Calculated properties

Crystal & System & Functional & Remark & Result \\
\hline
polar orthorhombic (Pca21) HfO2 with Se on 3.12% of the anion sites & stress-free, Hf32O62Se2 cell, single domain, axis 1 the long one and 3 along the polarization as counted from fluorite & r2SCAN & not checked against measurements & piezoelectric stress coefficient e$_{33}$ -1.42 C/m2; piezoelectric stress coefficient e$_{31}$ -1.59 C/m2; piezoelectric stress coefficient e$_{32}$ -1.82 C/m2; piezoelectric stress coefficient e$_{15}$ -0.27 C/m2; piezoelectric stress coefficient e$_{24}$ 0.61 C/m2 \\
Ge-doped wurtzite ZnO with Ge on 2.08% of cation sites and charge-compensating vacancies on 2.08% of cation sites & zero stress, one Zn$_{46}$GeO$_{48}$ special quasirandom structure (SQS), single-domain & PBEsol & not checked against measurements & piezoelectric stress coefficient e$_{33}$ 1.22 C/m2; piezoelectric stress coefficient e$_{31}$ -0.64 C/m2; piezoelectric stress coefficient e$_{15}$ -0.48 C/m2; effective thin-film piezoelectric coefficient e$_{31}$,f -1.24 C/m2 \\
polar orthorhombic (Pca21) Hf0.5Zr0.5O2 with Ga on 3.12% of the cation sites and F on 1.56% of the anion sites & stress-free, one quasi-random Zr16Hf15GaO63F cell, single domain, axis 1 the long one and 3 along the polarization as counted from fluorite & r2SCAN & not checked against measurements & piezoelectric stress coefficient e$_{33}$ -1.42 C/m2; piezoelectric stress coefficient e$_{31}$ -2.08 C/m2; piezoelectric stress coefficient e$_{32}$ -1.67 C/m2; piezoelectric stress coefficient e$_{15}$ -0.38 C/m2; piezoelectric stress coefficient e$_{24}$ 0.69 C/m2 \\
wurtzite GaN with Be on 4.17% of the cation sites and Hf on 4.17% of the cation sites & stress-free, one quasi-random Ga44Be2Hf2N48 cell, single domain & PBEsol & not checked against measurements & piezoelectric stress coefficient e$_{33}$ 0.80 C/m2; piezoelectric stress coefficient e$_{31}$ -0.41 C/m2; piezoelectric stress coefficient e$_{15}$ -0.27 C/m2; effective thin-film piezoelectric coefficient e$_{31}$,f -0.63 C/m2 \\
ZrO$_2$ in the polar orthorhombic Pca2_1 structure with La replacing 3.12% and Sc replacing 3.12% of the cations, charge-balanced by vacancies on 1.56% of the O sites & zero external stress, one Zr$_{30}$LaScO$_{63}$ SQS supercell, one domain, index 1 for the long axis and 3 for the polar axis, pointing along P relative to fluorite & HSE06 & not checked against measurements & piezoelectric stress coefficient e$_{33}$ -1.37 C/m2; piezoelectric stress coefficient e$_{31}$ -1.84 C/m2; piezoelectric stress coefficient e$_{32}$ -1.88 C/m2; piezoelectric stress coefficient e$_{15}$ -0.33 C/m2; piezoelectric stress coefficient e$_{24}$ 0.56 C/m2 \\
polar orthorhombic (Pca21) HfO2 with Mg on 3.12% of the cation sites and Nb on 6.25% of the cation sites & stress-free, one quasi-random Hf29Nb2MgO64 cell, single domain, axis 1 the long one and 3 along the polarization as counted from fluorite & r2SCAN+rVV10 & not checked against measurements & piezoelectric stress coefficient e$_{33}$ -1.42 C/m2; piezoelectric stress coefficient e$_{31}$ -1.78 C/m2; piezoelectric stress coefficient e$_{32}$ -1.52 C/m2; piezoelectric stress coefficient e$_{15}$ -0.27 C/m2; piezoelectric stress coefficient e$_{24}$ 0.66 C/m2 \\
Ca- and Ta-codoped o-HfO$_2$ (Pca2₁), Ca at 3.12% and Ta at 6.25% of the cation sublattice & zero external stress, one Hf$_{29}$Ta$_2$CaO$_{64}$ SQS supercell, one domain, index 1 for the long axis and 3 for the polar axis, pointing along P relative to fluorite & LDA & not checked against measurements & piezoelectric stress coefficient e$_{33}$ -1.44 C/m2; piezoelectric stress coefficient e$_{31}$ -1.31 C/m2; piezoelectric stress coefficient e$_{32}$ -1.35 C/m2; piezoelectric stress coefficient e$_{15}$ -0.15 C/m2; piezoelectric stress coefficient e$_{24}$ 0.73 C/m2 \\
polar orthorhombic (Pca21) HfO2 with Sr on 3.12% of the cation sites and Nb on 6.25% of the cation sites & stress-free, one quasi-random Hf29Nb2SrO64 cell, single domain, axis 1 the long one and 3 along the polarization as counted from fluorite & PBEsol & not checked against measurements & piezoelectric stress coefficient e$_{33}$ -1.34 C/m2; piezoelectric stress coefficient e$_{31}$ -1.73 C/m2; piezoelectric stress coefficient e$_{32}$ -1.46 C/m2; piezoelectric stress coefficient e$_{15}$ -0.22 C/m2; piezoelectric stress coefficient e$_{24}$ 0.76 C/m2 \\
polar orthorhombic (Pca21) HfO2 with La on 6.25% of the cation sites and compensating vacancies on 1.56% of the O sites, with the dopants filling adjacent cation planes in turn, normal to the polar phase's b axis & stress-free, Hf30La2O63 cell, single domain, axis 1 the long one and 3 along the polarization as counted from fluorite & r2SCAN+rVV10 & not checked against measurements & piezoelectric stress coefficient e$_{33}$ -1.70 C/m2; piezoelectric stress coefficient e$_{31}$ -1.88 C/m2; piezoelectric stress coefficient e$_{32}$ -1.51 C/m2; piezoelectric stress coefficient e$_{15}$ -0.37 C/m2; piezoelectric stress coefficient e$_{24}$ 0.57 C/m2 \\
polar orthorhombic (Pca21) HfO2 with Ba on 3.12% of the cation sites and Ta on 6.25% of the cation sites & stress-free, one quasi-random Hf29Ta2BaO64 cell, single domain, axis 1 the long one and 3 along the polarization as counted from fluorite & r2SCAN+rVV10 & not checked against measurements & piezoelectric stress coefficient e$_{33}$ -1.49 C/m2; piezoelectric stress coefficient e$_{31}$ -1.84 C/m2; piezoelectric stress coefficient e$_{32}$ -1.51 C/m2; piezoelectric stress coefficient e$_{15}$ -0.22 C/m2; piezoelectric stress coefficient e$_{24}$ 0.72 C/m2 \\
Pca2₁ Hf$_{0.5}$Zr$_{0.5}$O$_2$ with 6.25% Tb on cation sites, compensated by vacancies on 1.56% of O sites & zero external stress, one Hf$_{15}$Zr$_{15}$Tb$_2$O$_{63}$ SQS supercell, one domain, index 1 for the long axis and 3 for the polar axis, pointing along P relative to fluorite & HSE06 & not checked against measurements & piezoelectric stress coefficient e$_{33}$ -1.25 C/m2; piezoelectric stress coefficient e$_{31}$ -1.64 C/m2; piezoelectric stress coefficient e$_{32}$ -1.51 C/m2; piezoelectric stress coefficient e$_{15}$ -0.27 C/m2; piezoelectric stress coefficient e$_{24}$ 0.56 C/m2 \\
Pca2₁ HfO$_2$ with 6.25% Ba on cation sites, compensated by vacancies on 3.12% of O sites & Hf$_{30}$Ba$_2$O$_{62}$ SQS (one configuration), (111) film, in-plane strain 0% biaxial, single domain, long axis labelled 1, polarization axis labelled 3 with its sense taken from the fluorite parent & r2SCAN+rVV10 & not checked against measurements & piezoelectric stress coefficient e$_{33}$ -1.50 C/m2; piezoelectric stress coefficient e$_{31}$ -1.58 C/m2; piezoelectric stress coefficient e$_{32}$ -1.80 C/m2; piezoelectric stress coefficient e$_{15}$ -0.32 C/m2; piezoelectric stress coefficient e$_{24}$ 0.44 C/m2 \\